Simulation summary

[HISS] potassium copper telluride KCuTe (space group P-6m2, no. 187), (11-20) face, 6.6 Å thick layer: theoretical E_gap = 2.7 eV
[LDA] Sr-Au compound SrAu3 (space group R-3m, no. 166): theoretical E_gap = 0.0 eV
[r2SCAN] Zr2TaS6 (space group C2/m): theoretical E_gap = 0.0 eV
[HISS] silver tin manganese telluride AgSnMnTe3 (space group P2_1/m, no. 11): theoretical E_gap = 0.0 eV
[HSE12s] Nb3TeI7 (space group P3m1, no. 156), two-dimensional structure, 2L: theoretical E_gap = 0.7 eV
[r2SCANh] HgCd4STe4 (space group I-4, no. 82): theoretical E_gap = 1.4 eV
[MS-B86bl] palladium platinum germanide PdPtGe (space group P4/nmm, no. 129), (1 0 0) face, 5.7 Å thick layer: theoretical E_gap = 0.0 eV
[PBEsol] Rb2PbGe2Se4 (space group C2/m, no. 12): theoretical E_gap = 0.7 eV
[optPBE-vdW] La5Au (space group P4/mmm), (110) surface, 10.5 Å film: theoretical E_gap = 0.0 eV
[PBEsol+SOC] barium cobalt germanide BaCo2Ge2 (space group I4/mmm, no. 139), (1 0 0) face, 4.0 Å thick layer (remark: doubtful): theoretical E_gap = 0.0 eV
[r2SCAN+D3(BJ)] MgAlGaSnAs4 (space group I-4, no. 82): theoretical E_gap = 1.3 eV
[PBEsol] potassium cadmium tin phosphide K2Cd3SnP4 (space group Cm, no. 8), (0 1 0) face, 4.3 Å thick layer: theoretical E_gap = 0.9 eV
[HSE06] rubidium silver chloride Rb2AgCl7 (space group C2/m, no. 12), (0 1 0) face, 10.3 Å thick layer: theoretical E_gap = 1.7 eV
[HSE06] Co-Ni-Cu compound CoNiCu4 (space group Cm, no. 8), (0 1 0) face, 7.4 Å thick layer: theoretical E_gap = 0.0 eV
[LDA] Mg-Pt-Sn compound Mg2PtSn (space group P6_3/mmc, no. 194): theoretical E_gap = 0.0 eV
[HSE06] Co-Ni-Cu compound CoNiCu (space group P4mm, no. 99), (1 1 0) face, 3.5 Å thick layer: theoretical E_gap = 0.0 eV